{"compound": "the aqueous conversion of [Y(C5H7O2)(OH)(H2O)5]⁺ (square antiprismatic, singlet, ligand bound by 2 carbonyl O) to [Y(C5H7O2)(OH)(H2O)4]⁺ (pentagonal bipyramidal, singlet, ligand bound by 2 carbonyl O)", "system": "balanced by liquid water; ligand, in any protonation state: acetylacetonate", "method": "ωB97M-V/SMD//B3LYP-D4 with no outer waters", "remark": "not checked against measurements", "standard Gibbs energy change at 25 °C [kJ/mol]": -3.2}
{"compound": "an O vacancy holding one H in amorphous In-Ga-Sn oxide (In:Ga:Sn = 1:1:1)", "system": "Fermi level at the conduction band minimum, against ½O2 and ½H2", "method": "HSE06", "remark": "a learned potential made the glass; not checked against measurements", "standard deviation over sites of the formation energy (charge +1) [eV]": 0.22}
{"compound": "TiSi", "space_group": "Pnma, no. 62", "system": "palladium diffusing interstitially, b < c < a", "method": "PBEsol on r²SCAN geometries", "remark": "not checked against measurements", "migration barrier (along [010]) [eV]": 1.58, "migration barrier (in all three dimensions) [eV]": 1.82, "solution energy at the highest saddle (against bulk Pd) [eV]": 4.62}
{"compound": "PF3 on P/Rh(111) at an P precoverage of 6.0 atoms/nm²", "system": "surface cell area 1.01 nm²", "method": "r²SCAN+rVV10//rev-vdW-DF2", "remark": "the same calculation in rev-vdW-DF2 missed its lab check on clean surfaces; the slab's lower magnetic state isn't used", "adsorption energy (negative if bound) [eV]": -2.06, "change in adsorption energy from the clean surface (positive if weaker) [eV]": 0.22}
{"compound": "zinc-blende GaP", "space_group": "F-43m, no. 216", "system": "interstitial gallium, spin magnetic moments of 0 and 1 μB in charge states +1 and 0, respectively", "method": "r2SCAN", "remark": "one charge is never the lowest (negative U); such values missed their lab check", "relaxation energy (charge +1, from the geometry of charge 0) [eV]": 0.99}
{"compound": "wurtzite CdSe", "space_group": "P63mc, no. 186", "system": "platinum interstitial, under the most favourable growth conditions for the dopant, Δμ_Pt = -0.08 eV relative to the elemental phase", "method": "r²SCAN+rVV10 with HSE06 band edges", "remark": "a lower state may be missing; the defect may not keep this charge in a larger cell; an unsure finite-size correction; not checked against measurements", "formation energy with Fermi level at valence band top (charge +3) [eV]": 1.35}
{"compound": "(001)-oriented SnF4 surface", "system": "reaction Sn* + PEt3(g) → Sn(PEt3)* at a top Sn atom (originally bonded to 6 F), 1.65 nm² surface cell", "method": "RPBE//r²SCAN+rVV10", "remark": "not checked against measurements; a state may be metastable", "reaction energy of the ligand's uptake [eV]": -1.58}
{"compound": "the reaction HfH(cyclo[CCHCHCHCH])(Cp)* → HfH(cyclo[CCHCHCHCH])* + (Cp)* on Hf/N-terminated HfN(100)", "method": "optB88-vdW//rev-vdW-DF2", "remark": "the same calculation in rev-vdW-DF2 missed its lab check", "activation barrier from the adsorbed reactant [eV]": 0.84}
{"compound": "sulfur-doped cubic BN (space group F-43m), 3.12% N-site substitution, 2.7×10²¹ cm⁻³", "system": "periodic charge-neutral doping, pristine r2SCAN lattice constants, SOC not included", "method": "LAK on r²SCAN geometries", "remark": "not checked against measurements", "dopant scattering potential for electrons (rms matrix element times cell volume, between states 1.74 Å⁻¹ apart and 0.00 eV from the band edge) [eV Å³]": 11}
{"compound": "bulk GaSb (F-43m) in which 1.56% of the gallium sites are occupied by silicon (impurity density 2.7×10²⁰ cm⁻³)", "system": "non-SOC calculation, ordered array of charge-neutral dopants, undoped r2SCAN+rVV10 cell parameters", "method": "TASK on r²SCAN geometries", "remark": "not checked against measurements", "band velocity relative to the undoped band's (corrected for the array's band folding, at the Fermi surface)": 0.97, "spectral weight kept by the unfolded band (at the Fermi surface) [%]": 96, "share of the band on Si (at the Fermi surface) [%]": 4.3, "share of the band on the replaced atom before doping (at the Fermi surface) [%]": 0.8}
{"compound": "(110)-oriented NiF2 surface", "system": "reaction Ni* + 2 F* + 2 CH3OH(g) → Ni vacancy + Ni(OCH3)2(g) + 2 HF(g) at a top Ni atom (originally bonded to 5 F), 1.20 nm² surface cell", "method": "HSE06-D3(BJ)//r²SCAN+rVV10", "remark": "r2SCAN+rVV10 missed its lab check on which materials etch", "overall reaction energy per atom removed [eV]": 5.51}
{"compound": "β-Si3N4", "space_group": "P63/m, no. 176", "system": "technetium substitutional on silicon, spin magnetic moments of 0 and 1 μB in charge states -1 and -2, respectively", "method": "HISS", "remark": "this method missed its lab check", "transition level above valence band (-1/-2) [eV]": 5.24, "transition level below conduction band (-1/-2) [eV]": 1.38}
{"compound": "amorphous In-Ga-Zn oxide (In:Ga:Zn = 2:1:3)", "system": "O atom (bonded to 2 In and 2 Zn; 3.79 Å from the defect) at an O vacancy holding two H (charge +2; as one H on metal and a hydroxyl; the missing O was bonded to 3 In and 1 Zn; nearest metals In at 2.0 Å, Zn at 2.3 Å, In at 2.4 Å, In at 2.8 Å and Zn at 2.8 Å)", "method": "r2SCAN", "remark": "such values missed their lab check; a learned potential made the glass", "quadrupole coupling C_Q of ¹⁷O [MHz]": 3.35, "field-gradient asymmetry η": 0.27}
{"compound": "As2Se3", "space_group": "C2/m, no. 12", "system": "silver substitutional on arsenic, at the 4i position with 6 Se nearest neighbours, average bond length 2.68 Å, with elemental reservoirs", "method": "rev-vdW-DF2 with HSE06 band edges", "remark": "not checked against measurements", "formation energy with Fermi level in mid gap [eV]": 0.87, "most stable charge with Fermi level in mid gap [e]": -2}
{"compound": "OH-terminated anatase TiO2(001) with 4.7 terminal OH groups per nm²", "system": "reaction O-H* + TiCp(NMe2)3 → O-Ti(NMe2)3* + CpH (first ligand exchange), 1.28 nm² surface cell", "method": "r²SCAN+rVV10", "remark": "this method missed its lab check on barriers; a barrierless path may exist; a lower path may exist; charge probably enters the slab's conduction band, so it's sensitive to the k-mesh and method", "activation barrier (from the adsorbed state) [eV]": 1.00, "overall barrier (largest rise from any state to a later one, desorption included) [eV]": 1.00}
{"compound": "SiHMe3 adsorbed on Si0.5Ge0.5(100), with OH on each dimer's Si and H on its Ge, on alternate sides of the row", "system": "coverage 0.82 per nm², reacted: split into SiC3H10O (with OH from the surface, unbound) and H (on Si), 1 Si-H bond opened", "method": "r²SCAN+rVV10", "remark": "not checked against measurements; one random arrangement of the alloy; other products may be lower", "reactive adsorption energy from the gas (negative if exothermic) [eV]": -0.81}
{"compound": "the reaction SiCl4* → SiCl3* + Cl* on Si-terminated PtSi(011) (axes b < a < c) precovered with 10.1 Pt per nm²", "system": "1.58 nm² cell", "method": "harmonic transition-state theory on optB88-vdW//rev-vdW-DF2", "remark": "the same calculation in rev-vdW-DF2 missed its lab check on clean surfaces' barriers", "log10 of the forward rate constant in s⁻¹ (200 °C)": 9.3, "log10 of the forward rate constant in s⁻¹ (300 °C)": 9.8, "log10 of the forward rate constant in s⁻¹ (400 °C)": 10.1, "log10 of the reaction probability per collision from the gas (300 °C)": -0.3}
{"compound": "a bilayer of GaSe-type GaInSe2 (Se-Ga-In-Se from the bottom) on ZrSe2 sliding from AbC AbbA to AbC BccB stacking", "system": "sites lettered from the bottom, anions in capitals, strained to a common lattice", "method": "optB86b-vdW", "remark": "not checked against measurements", "lattice constant [Å]": 3.826, "change in the electrostatic potential step (vacuum above minus below) [mV]": -34.2, "switchable 2D polarization (half the magnitude of the change in the vertical dipole per area) [pC/m]": 0.151}
{"compound": "near-interface carbon interstitial in SiO2/4H-SiC(1-100)", "system": "0.6 Å into amorphous SiO2 from interface 2, bonded to 1 O + 1 Si at charge +2 and to 3 Si at charge -2", "method": "HSE06", "remark": "one site in one model; one charge is only metastable; this method missed its lab check", "transition level above valence band of 4H-SiC (+2/+1) [eV]": -0.30, "transition level below conduction band of 4H-SiC (+2/+1) [eV]": 3.43, "transition level above valence band of amorphous SiO2 (+2/+1) [eV]": 2.18, "transition level below conduction band of amorphous SiO2 (+2/+1) [eV]": 5.29}
{"compound": "interfacial O-vacancy–NH complex at the Al2O3/Si(001) heterojunction", "system": "0.2 Å deep in a-Al2O3 from interface 1 (top (001) surface of Si)", "method": "HSE06", "remark": "one site in one model", "net spin moment (charge state 0) [μB]": 0.00}
{"compound": "InGaZnO4", "system": "recoiling O atom, layered, Ga/Zn-ordered structure, axes b < a < c, bonded to 2 Ga and 2 Zn, 182-atom cell at 0 K, kicked about 3° off the line of one of its bonds, away from that neighbour, 62° from pointing at a bonded neighbour, 102° from the c axis, on a line that passes 1.0 Å from the O atom 4.2 Å ahead, one trajectory after a recoil of 15.7 eV", "method": "r²SCAN molecular dynamics", "remark": "may be off, as a trajectory didn't conserve energy well; may depend on the k-points and the cell's size", "potential energy over the perfect crystal's (at 2.45 fs) [eV]": 0.73, "potential energy over the perfect crystal's (at 4.09 fs) [eV]": 1.57, "potential energy over the perfect crystal's (at 5.75 fs) [eV]": 2.39, "potential energy over the perfect crystal's (at 8.34 fs) [eV]": 3.36, "potential energy over the perfect crystal's (at 12.9 fs) [eV]": 4.82, "potential energy over the perfect crystal's (at 18.87 fs) [eV]": 7.43}
{"compound": "wurtzite ZnO(0001) sandwiched between short-circuited N-terminated WN(0001) electrodes", "system": "t_FE = 8 cation layers, WN (NiAs type) strained to match the FE, single domain, abrupt metal/FE interfaces", "method": "PBEsol with a finer k-mesh on r²SCAN+rVV10 geometries", "remark": "the same calculation in r2SCAN+rVV10 missed its lab check; an electrode reconstructed; a band edge is near the Fermi level in r2SCAN+rVV10, so carriers may spill into the film; includes any change in the interface's bonding", "change in the electron barrier on polarization switching (pointing away from the electrode minus toward it) [eV]": -0.27}
{"compound": "HfZrO4", "space_group": "P21, no. 4", "system": "platinum substitutional on zirconium, chemically ordered alloy", "method": "r²SCAN with HSE06 band edges", "remark": "a further charge may be stable", "lowest stable charge [e]": -4}
{"compound": "a-In–Ga–Zn–O with cation ratio In:Ga:Zn = 3:1:2", "system": "O atom (bonded to 1 In and 3 Zn; 2.67 Å from the defect) at an O vacancy (charge +2; the missing O was bonded to 2 In and 1 Zn; nearest metals Zn at 2.2 Å, In at 2.3 Å, In at 2.4 Å, Zn at 2.7 Å and In at 3.0 Å)", "method": "LAK on r²SCAN geometries", "remark": "such values missed their lab check; a learned potential made the glass; includes a lasting rearrangement of the glass", "quadrupole coupling C_Q of ¹⁷O [MHz]": 2.31}
{"compound": "terbium-doped tetragonal Hf0.5Zr0.5O2 (space group P42/nmc) with Tb on 18.8% of its cation sites and compensating vacancies on 4.69% of its O sites", "system": "zero external stress, random alloy modelled by one Hf13Zr13Tb6O61 SQS", "method": "r²SCAN+rVV10", "remark": "this method missed its lab check; the polar phase is strongly distorted; a more distorted form of the stress-free polar phase is lower; the tetragonal cell is distorted, and is tetragonal only on average; nearer to cubic than to tetragonal", "energy relative to the polar Pca21 phase [meV per formula unit]": -79.3}
{"compound": "rearranged form of amorphous Al2O3 with F, then modified (O replaced by 2 F: 0.9 per nm²)", "system": "recoil ejection of AlF2 from the surface, AlF2 with 2 Al-O bonds to the surface given 15.64 eV of translational energy straight out along the normal, its Al starting 1.32 Å under the highest atom, single run in a 1.11 nm² cell at 0 K", "method": "r²SCAN molecular dynamics", "remark": "a learned potential made the glass", "force pulling the AlF2 back (at 7.93 fs) [eV/Å]": 3.20, "force pulling the AlF2 back (at 16 fs) [eV/Å]": 3.68, "force pulling the AlF2 back (at 24.36 fs) [eV/Å]": 3.39, "force pulling the AlF2 back (at 33.17 fs) [eV/Å]": 3.40, "force pulling the AlF2 back (at 42.67 fs) [eV/Å]": 3.51, "force pulling the AlF2 back (at 55.31 fs) [eV/Å]": 3.98}
{"compound": "diffusion of the pair of substitutional Cl and a vacancy on Al sites along the Σ5 (310)[001] symmetric tilt grain boundary in CsCl-type NiAl", "method": "r2SCAN", "remark": "not checked against measurements", "segregation energy from the same defect in bulk NiAl (negative if bound) [eV]": -2.39}
{"compound": "amorphous SiO2 with 1.4 free OH per nm²", "system": "reaction Si* + 2 Ga(CH3)3(g) → [2 Ga in Si's place, with 2 CH3 adsorbed]* + Si(CH3)4(g) at a top Si atom (originally bonded to 4 O), 1.45 nm² cell", "method": "rev-vdW-DF2//r²SCAN+rVV10", "remark": "not checked against measurements; a state may be metastable; another Si also takes a fifth neighbour, which the equation doesn't show; one patch of a glass that a learned potential made; the site is in a strained three-membered ring; the surface is metastable, as it has a lower form", "reaction energy of the conversion [eV]": -1.54}
{"compound": "the reactant complex of the gas-phase insertion SiCl(CH3)3 + SiHCl → CH3Si(CH3)2SiHCl2", "system": "singlet", "method": "PW6B95-D3(BJ)//ωB97X-D3(BJ)", "remark": "not checked against measurements", "enthalpy at 298 K relative to the separated reactants [kJ/mol]": -38.4}
{"compound": "amorphous In-Ga oxide (In:Ga = 1:2)", "system": "H atom (neighbours Ga at 1.63 Å (which has 4 O), Ga at 1.95 Å (5 O); nearest O at 2.44 and 2.44 Å) at interstitial H (charge -1; as H on metal; nearest metals Ga at 1.6 Å, Ga at 2.0 Å, Ga at 2.9 Å, Ga at 3.0 Å and In at 3.1 Å)", "method": "r2SCAN", "remark": "such values missed their lab check, which had only other elements; a learned potential made the glass; usually not the lowest form at this charge", "quadrupole coupling C_Q of ²H [MHz]": 0.068, "field-gradient asymmetry η": 0.17}
{"compound": "SiClN(CH3)2* ⟶ SiN(CH3)2* + Cl* at the Si-terminated (011) facet of RhSi (MnP structure type, lattice constants b < a < c)", "method": "harmonic transition-state theory on r²SCAN+rVV10//rev-vdW-DF2", "remark": "the same calculation in rev-vdW-DF2 missed its lab check on barriers", "log10 of the forward rate constant in s⁻¹ (200 °C)": 4.9, "log10 of the forward rate constant in s⁻¹ (300 °C)": 6.2, "log10 of the forward rate constant in s⁻¹ (400 °C)": 7.2, "log10 of the backward rate constant in s⁻¹ (300 °C, per site at unit coverages)": 9.5}
{"compound": "reaction AlH(CH3)2* → AlH(CH3)* + CH3* on Al-terminated RuAl(100) precovered with 2.5 Me-amd per nm²", "system": "1.61 nm² cell, Me-amd: N,N'-dimethylacetamidinate", "method": "optB88-vdW//rev-vdW-DF2", "remark": "this method puts whole depositions too far uphill", "reaction energy (each species adsorbed separately) [eV]": 0.08}